Simulation summary

According to Boltzmann equation in PET-MAD, on a structure that the potential relaxed and DFT didn't, Ag2LaGaS4 in I222, No. 23 (temperature: 200) has a mean LTC at 200 K (phonon Boltzmann equation, machine-learned force field) of 0.75 W/m·K, a largest principal value of the lattice thermal conductivity tensor at 200 K (machine learning interatomic potential, phonon BTE) of 0.95 W/m·K, a phonon thermal conductivity κph in the direction where it is lowest, from the Boltzmann equation with an ML potential at 200 K of 0.62 W/m·K, a MLIP-based Boltzmann-transport lattice thermal conductivity anisotropy (highest/lowest direction) at 200 K of 1.52, an average isotopically pure lattice thermal conductivity at 200 K (BTE, machine-learning potential) of 0.76 W/m·K and a mean relative phonon linewidth at 200 K (BTE, machine-learning potential) of 6.0 %.